DFT results

crystal  symmetry  case  theory  surface energy [J/m²]
FeNiB₂  Amm2  (010) slab, thickness t = 4.4 Å  CHGNet 0.3.0 (machine-learned potential)  1.70